DFT results

With r2SCAN with spin–orbit coupling, we obtain for tricopper phosphide [P6_3cm] (remark: The undoped crystal's own electrons and holes change the coefficient by 10 μV/K or more up to 10²¹ per cm³ at 300 K, up to 10²¹ at 600 K and up to 10²¹ at 900 K, and the second set's often at heavier doping and lower temperature too. Those values hang on the overlap, and on giving electrons and holes the same relaxation time. r2SCAN can close a real gap) a relaxation-time-normalized electrical conductivity of the undoped crystal parallel to the a axis at 300 K of 80 ×10¹⁸ per Ω m s, a relaxation-time-normalized electrical conductivity of the undoped crystal parallel to the a axis at 600 K of 86 ×10¹⁸ per Ω m s, a relaxation-time-normalized electrical conductivity of the undoped crystal parallel to the a axis at 900 K of 99 ×10¹⁸ per Ω m s, an intrinsic c-axis conductivity normalised by the relaxation time τ at 300 K of 91 ×10¹⁸ per Ω m s, an intrinsic c-axis conductivity normalised by the relaxation time τ at 600 K of 90 ×10¹⁸ per Ω m s and an intrinsic c-axis conductivity normalised by the relaxation time τ at 900 K of 97 ×10¹⁸ per Ω m s.
With r2SCAN+U+rVV10, we obtain for Rb3CrCl6 [R-3c] a constant-volume specific heat capacity at 298 K of 0.454 kJ/(kg K).
Calculations on HfH2S [R3m] (T = 600 K) with r²SCAN yield an a-axis phonon thermal conductivity κph of 11 W/(m·K), a κL along b of 11 W/(m·K) and a lattice thermal conductivity along the c axis of 12 W/(m·K).
With r2SCAN+U, we obtain for FeAl(BO3)2 [R-3] a root-mean-square displacement of iron along the c axis at 298 K of 0.060 Å, a square root of the mean-square displacement (MSD) of Fe along an axis normal to c at 298 K of 0.059 Å, a root-mean-square displacement of aluminum along the c axis at 298 K of 0.060 Å, a square root of the mean-square displacement (MSD) of Al along an axis normal to c at 298 K of 0.056 Å, a root-mean-square displacement of boron along the c axis at 298 K of 0.068 Å and a square root of the mean-square displacement (MSD) of B along an axis normal to c at 298 K of 0.057 Å.
With r²SCAN, we obtain for Ag3GeP7 [P2_1/m] (remark: without LO-TO splitting) a highest optical phonon frequency at Γ of 474 1/cm.
Calculations on magnesium wolframate [Pbcn] (T = 300 K) with r²SCAN yield an a-axis phonon thermal conductivity κph of 5.8 W/(m·K), a κL along b of 5.3 W/(m·K) and a lattice thermal conductivity along the c axis of 5.7 W/(m·K).
With r²SCAN, we obtain for alpha-BaSn(PO4)2 a percentage change in lattice constant a for a volume change of 1% of 0.57, a percent change in lattice parameter b per 1% change in volume of 0.06 and an axial strain εc (%) at a volume strain of 1% of 0.33.
Calculations on HgIn4As4Se [R3m] with r2SCAN+rVV10 yield a ⟨ωph⟩ of 137 1/cm, a Debye temperature θD from the average phonon frequency of 264 K, a max. phononic bandgap width of 21 1/cm, an E_ZPE of 25.6 meV per atom and a constant-volume specific heat capacity at 298 K of 0.229 kJ/(kg K).